Crystal & Space group & Case & Theory & Remark & Result \\
\hline
Rh_i in amorphous AlN & - & Fermi level at mid-gap & DD-PBE0 on r2SCAN geometries & not checked against measurements; a learned potential made the glass; no lower charge was tried & ground-state charge state 0.00 e \\
clean (001)-oriented slab of monoclinic HfO$_2$ & - & etch step *HfF2 + HF(g) → *HfF2-F + H (on 1 O), where F is shared with Hf (HF splitting its H-F bond; once the site has reacted with 2 HF), 1.06 nm² cell & RPBE//r2SCAN+rVV10 & not checked against measurements; other bonds change too; the surface is metastable, as it has a lower form & net energy change ΔE from infinitely separated reactants to the lowest-energy product structure found for the same dissociation (whether or not bonded as in the equation) -0.83 eV \\
InP (indium monophosphide) & - & complex of antisite P on the In sublattice and a Se atom occupying a P lattice site ($\mathrm{P_{In}}$–$\mathrm{Se_{P}}$), charge +1, atom: P with 3 P at 2.25 Å, part of the defect & r2SCAN ΔSCF & such values missed their lab check, which had only other elements; one k-point can split like atoms by about 0.3 eV & P 2p binding energy shift with respect to the pristine bulk 1.85 eV; initial-state P 2p binding-energy shift with respect to the pristine crystal 1.56 eV; core-hole screening component of the phosphorus 2p XPS chemical shift vs. the defect-free crystal 0.29 eV \\
an O vacancy with added N near the interface of amorphous HfO2 on amorphous SiO2 & - & 0.3 Å into the amorphous HfO2 from interface 1 & r²SCAN & one site in one model; a lower structure may be missing; not checked against measurements & binding energy E$_b$ referenced to an isolated N atom, positive for a bound state, with the defect charge unchanged at +2 1.21 eV; binding energy of N relative to a free N atom (positive if bound), Fermi level at the VBM of amorphous HfO$_2$ 1.21 eV; binding energy with respect to atomic N (positive = exothermic binding) at E$_F$ = E$_V$ + E$_g$/2 of amorphous HfO$_2$ 6.15 eV \\
the reaction RuCl2(CO)3* → RuCl2(CO)2* + CO* on Ru(0001) precovered with 3.9 Cl per nm² & - & 1.02 nm² cell & rev-vdW-DF2 & this method missed its lab check on clean surfaces' barriers; the layer rearranges into a higher form than its reference, and a lower one may exist; the saddle has no imaginary mode on a rigid slab & activation energy from the adsorbed reactant 0.14 eV \\
gaseous MeCpH & - & name: 1-methylcyclopentadiene & binary-encounter-Bethe (BEB) theory on G0W0 levels//ωB97X-D3(BJ) & not checked against measurements & electron impact energy at maximum σ$_{ion}$ 72 eV \\
Si(111), with one OH on each top Si atom & - & band of the bend of OH bonded to Hf and Si (2 modes per cell) at the reacting site after the step O-H* + HfCl4 → O-HfCl3* + HCl, 1.2 nm² cell & GGA-PBEsol & not checked against measurements; an idealized termination; the product may have lower forms; rough, from few k-points & absolute IR intensity A per cell (E ∥ surface, both directions summed) 340 km/mol \\
Al_Mo substitution at the coincidence-site-lattice interface between tetragonal MoSi$_2$(110) and a graphene bilayer & - & most stable site, one solute atom per 0.71 nm², matched at 4:13 surface cells, rotated by 13.9°, graphene strained by 2.1% and 1.8% & r2SCAN+rVV10 & an idealized interface, with no sites tried inside the graphene & shortest Al-Si distance from the solute 2.59 Å; shortest Al-Mo distance from the solute 3.11 Å; atoms-in-molecules (AIM) charge of the Al solute atom 1.59 e; Voronoi volume V$_V$ of solute Al 17.1 Å^3 \\
Si$_2$Cl$_6$* → SiCl$_2$SiCl$_3$* + Cl* on Co/Si-terminated CoSi(100) with 6.8 Cl/nm² preadsorbed & - & 1.17 nm² cell & rev-vdW-DF2 & - & r(Si···Cl) of the scissile bond in the transition structure 2.37 Å; transition-state imaginary-mode wavenumber with immobile slab atoms, sign dropped 23 cm-1; transition-state net Bader charge of the adsorbate -0.36 e; zero-point energy correction to the forward activation energy -0.01 eV \\
missing O atom with H added, near the boundary of amorphous HfO$_2$ on amorphous InGaZnO$_4$ & - & 2.0 Å into the amorphous InGaZnO4 from interface 2 & HISS & one site in one model; a nearby site is lower; a lower state of another sort isn't counted; a lower structure may be missing; the passivant doesn't stay bonded at the defect; includes a wider rearrangement of the stack; its depth differs with its charge; not checked against measurements & passivation reaction energy at the midgap Fermi level of amorphous InGaZnO$_4$, chemical potential set by H$_2$ molecules (negative if exothermic) -1.85 eV \\
the reaction Al(CH3CH(CH2)CH3)2(acac)* → Al(CH3CH(CH2)CH3)2* + acac* on Al/Ru-terminated RuAl(110) & - & acac: acetylacetonate & r2SCAN+rVV10//rev-vdW-DF2 & this method puts whole depositions too far uphill; the slab's lower magnetic state isn't used & energy of reaction with all species adsorbed separately 0.33 eV \\
TaSi$_2$ (tantalum disilicide) & P6$_2$22 & gallium impurity atoms dissolved, rich limits set by the pure elements or spontaneous vacancies, ignoring other compounds & PBEsol on r2SCAN geometries & the same calculation in r2SCAN missed its lab check & Ta-rich equilibrium activation enthalpy of diffusion via V_Si, with its most stable site as the zero of energy 2.19 eV; Q (V_Si mechanism, equilibrium, Si-rich, from the most stable site) 3.06 eV \\
bare bixbyite In2O3(111) & - & C atom (bonded to 2 O and C, and to O of the surface) of intact adsorbed acetic acid, coverage 0.56 per nm² & r2SCAN on r2SCAN+rVV10 geometries & at best metastable, as a reacted form is lower & ground-state Bader charge of C 1.56 e; net Bader charge of the core-ionized carbon atom, core-hole charge included 0.40 e; Bader electrons gained by the adsorbate upon core-hole creation (overestimates the charge transfer) 0.62 \\
a-SiO$_2$ surface at a coverage of 4.1 OH/nm² & - & band of the wag of CH2 bonded to C and Si (mixed with the rock of CH3 bonded to C; one mode per cell) at the reacting site before the step O-H* + O-Si(nPr)Cl2* → (O)2Si(nPr)Cl* + HCl (earlier: Si(nPr)Cl3 binds at O-H and loses Cl as HCl), 1.5 nm² cell & GGA-PBEsol & not checked against measurements; one small patch, and a learned potential made the glass; rough, from few k-points & absolute IR intensity A per cell (E ∥ surface, both directions summed) 16 km/mol \\
3C-SiC & F-43m & Au on Si's site, 3C polytype, charge -2, spin 1/2, about Cs symmetry, nucleus: Si with 4 C at 1.82 to 1.90 Å, 1.82 Å from the atom with the most spin & r2SCAN on HSE06 geometries & - & Voronoi spin population of the atom 0.000 electrons \\
ZnO (zinc monoxide) & - & P atom occupying an O lattice site ($\mathrm{P_{O}}$), net spin 1 μB at charge +2 and 0 μB at charge +1 & HISS + one-dimensional multiphonon theory with HSE06 coupling & one charge is never the lowest (negative U); other routes probably dominate; such values missed their lab check badly, and real capture can be far faster & electron-capture cross section of the +2 charge state at 300 K, direct multiphonon process 2.2e-18 cm² \\
Sc$_2$O$_3$ (amorphous) & - & reaction Sc-O + HF → Sc-F + H-O of one molecule with one Sc-O bond, at one 2.06 Å bond picked for a low transition state, with the attacked Sc bonded to 6 O, and the leaving O to 4 Sc at angles of 98°, 103° and 145° to the bond & PBE0-D3(BJ) on r2SCAN+rVV10 geometries & the same calculation in r2SCAN+rVV10 missed its lab check on reaction energies; a learned potential made the glass; other bonds change too; the search is unsure in glasses with a metal; the molecule falls apart with no barrier; the attacked bond doesn't fully break & energy of the product minus that of the free molecule plus the empty glass -1.70 eV \\
CH3CH2O adsorbed on Rh(111) precovered with 1.3 hfac per nm² & - & 1.57 nm² cell, hfac: hexafluoroacetylacetonate & optB88-vdW//rev-vdW-DF2 & the same calculation in rev-vdW-DF2 missed its lab check on clean surfaces & energy of formation from CH$_4$(g), H$_2$O(g) and H$_2$(g) 0.82 eV \\
missing O atom with N added, near the boundary of amorphous Hf$_{0.5}$Zr$_{0.5}$O$_2$ on amorphous SiO$_2$ & - & 1.2 Å into the amorphous Hf0.5Zr0.5O2 from interface 1 & HSE06 & one site in one model; a metastable level; the defect moves or rebonds away from this site; includes a wider rearrangement of the stack; an unsure charge correction; this method missed its lab check & Fermi level above the amorphous Hf$_{0.5}$Zr$_{0.5}$O$_2$ VBM at which charge states +4 and +3 have equal formation energy 2.41 eV \\
monoclinic ZrO2 & P21/c & Ga on Zr's site next to a vacancy of O, charge -2, spin 1/2, on the O site with 3 Zr at a mean 2.09 Å, about C1 symmetry, nucleus: O with 4 Zr at 2.14 to 2.28 Å, 2.21 Å from the atom with the most spin & HSE06 & - & ¹⁷O A$_{iso}$ -0.10 MHz; ¹⁷O dipolar hyperfine coupling T (A∥ = a$_{iso}$ + 2T) -5.94 MHz; ¹⁷O nuclear quadrupole coupling e²Qq/h -0.30 MHz; η 0.76; Voronoi spin population of the atom 0.066 electrons; net p-electron spin within the atom's projector augmented-wave sphere 0.016 electrons \\
Ni$_3$Si (trinickel silicide) & Pm-3m & $\mathrm{Li_{i}}$ migration & optB86b-vdW on r2SCAN geometries & not checked against measurements & activation energy for migration within the (001) plane 0.26 eV; 3D migration barrier 0.58 eV; solution energy at the highest saddle point, relative to bulk Li 3.57 eV \\
Bi_i in amorphous Ta$_{50}$Si$_{20}$N$_{30}$ & - & relaxed from the largest voids, mean over sites & PBEsol on r2SCAN geometries & not checked against measurements; a learned potential made the glass; an estimate, as the glass settled further at some sites & heat of solution relative to bulk Bi 2.00 eV \\
scandium-doped Hf$_{0.5}$Zr$_{0.5}$O$_2$ in the polar Pca2_1 phase, Sc on 12.5% of cation sites with compensating V_O on 3.12% of O sites & - & (001) film at 0% biaxial strain, one quasi-random Hf14Zr14Sc4O62 cell, uniform polarization reversal through the tetragonal structure & r²SCAN & the same calculation in r2SCAN+rVV10 missed its lab check; real films switch at far lower fields & intrinsic coercive field for forward switching, from the steepest slope of the energy path 6.3 MV/cm; intrinsic coercive field from the maximum slope of the switching path, backward 5.6 MV/cm \\
amorphous In-Zn oxide (In:Zn = 5:1) & - & O atom (neighbours Zn at 1.95 Å (which has 4 O), In at 2.16 Å (5 O), In at 2.17 Å (6 O), In at 2.47 Å (5 O)), defect-free, quenched sample 5 & r2SCAN ΔSCF & not checked against measurements; a learned potential made the glass & ΔE$_B$(O 1s) with respect to the pristine-film O average 0.31 eV \\